DFT results

## ThUF₉ [P422, No. 89]
r²SCAN+U results
V/N: 12.6 Å³ per atom

## Zr₇Ni₂Te₂ [Imm2, No. 44]
DFT-r2SCAN results
ρ: 7.18 g/cm^3
decomposition energy (negative if stable): 66 meV per atom
E_coh: 5.43 eV/atom
electronic DOS g(EF): 0.85 per eV per atom

## KAg(OH)2 [C2/m]
DFT-HSE06 results
V/N: 15.2 Å³ per atom

## Na₂MoF₆ [P3̄1m, No. 162]
r²SCAN+U results
ρ: 3.52 g/cm^3
decomposition energy (negative if stable): 11 meV per atom